First-principles data

## ZnPt₅As (space group P4/mmm, No. 123)
MACE-MPA-0 (machine-learned potential) results
formation energy: -0.33 eV/atom